r2SCAN+U+rVV10 predicts that Sn$_2$VCl$_6$ (P2$_1$/c) has a hole mass (along a) of 24 m_e and a hole mass (along b) of 34 m_e.
r2SCAN+U+rVV10 gives MnF4 (P21/c) a hole mass (at 18° from [10−1]) of 21 m_e and a hole mass (along b) of 34 m_e.
DFT-r2SCAN gives Ba6Pd5O15 (C2) a hole mass (at 6° from [10−1]) of 46 m_e.
r2SCAN+rVV10 gives CuIn5Se8 (P-42m) a hole mass (in the ab plane) of 1.1 m_e and a hole mass (along c) of 9.3 m_e.
r2SCAN+rVV10 predicts that CsTlInCl$_3$ (C2/m) has a hole mass (at 2° from [10−1]) of 0.57 m_e, a hole mass (at 25° from the normal to the ab plane) of 1.6 m_e and a hole mass (along b) of 1.8 m_e.
r2SCAN+rVV10 predicts that CsHgNpTe$_3$ (Cmcm) has a hole mass (along c) of 0.27 m_e, a hole mass (along a) of 0.76 m_e and a hole mass (along b) of 4.6 m_e.
r2SCAN+rVV10 predicts that C15H8Cl4N2O (P-1) has a hole mass (at 9° from the normal to the ac plane) of 1.8 m_e and a hole mass (at 6° from a) of 9.2 m_e.
DFT-r2SCAN gives CsO$_2$ (C2/m) a hole mass (at 3° from the normal to the bc plane) of 3.1 m_e, a hole mass (at 3° from c) of 7.3 m_e and a hole mass (along b) of 8.4 m_e.
r2SCAN+rVV10 gives beta-In(IO$_3$)$_3$ a hole mass (in the ab plane) of 6.4 m_e and a hole mass (along c) of 4.3 m_e.
DFT-r2SCAN predicts that RbCuO$_2$ (Cmcm) has a hole mass (along c) of 1.1 m_e, a hole mass (along a) of 18 m_e and a hole mass (along b) of 22 m_e.
r2SCAN+U gives ZnNiMoO(PO4)2 (Pnma) a hole mass (along b) of 1.0 m_e and a hole mass (along c) of 4.4 m_e.
DFT-r2SCAN gives CaAl$_2$O$_4$ (P2$_1$) a hole mass (at 19° from the normal to the ab plane) of 3.5 m_e, a hole mass (along b) of 7.5 m_e and a hole mass (at 19° from a) of 9.9 m_e.
r2SCAN+U gives K$_3$Ca$_2$MoO$_6$ (C2/m) a hole mass (along b) of 28 m_e and a hole mass (at 9° from the normal to the bc plane) of 41 m_e.
r2SCAN+U predicts that V$_2$O$_3$ (P$\bar{1}$) has a hole mass (at 8° from b) of 12 m_e.
DFT-r2SCAN gives ZnSnF$_6$ (P$\bar{3}$1c) a hole mass (in the ab plane) of 7.7 m_e and a hole mass (along c) of 3.1 m_e.
DFT-r2SCAN gives LiGdSe$_2$ (R$\bar{3}$m) a hole mass (in the ab plane) of 2.0 m_e and a hole mass (along c) of 0.39 m_e.